DFT results

ordered MoReS$_{3.5}$Se$_{0.5}$ [P3m1] by PBE+D3(BJ) → density of states within about 0.4 eV of the Fermi level 0.439 states/eV per atom